Calculated properties

An In atom (neighbours O at 2.08, 2.10, 2.14, 2.20, 2.46 and 2.61 Å; nearest metal Ga at 3.03 Å; 4.34 Å from the defect) at an O vacancy (charge +1; the missing O was bonded to 2 In and 1 Zn; nearest metals Zn at 1.9 Å, In at 2.3 Å, In at 2.5 Å, Ga at 3.1 Å and Ga at 3.8 Å) in reduced-density amorphous InGaZnO$_{4}$ (ρ = 5.24 g cm⁻³) was studied in HSE06 on r²SCAN geometries (remark: a learned potential made the glass; this form is never the stable one in HSE06), where its s-orbital spin population in the atom's PAW sphere equals 0.006 electrons, its n$_{p}$↑ − n$_{p}$↓ within the atomic PAW sphere equals 0.003 electrons and its d-orbital spin population in the atom's PAW sphere equals 0.000 electrons.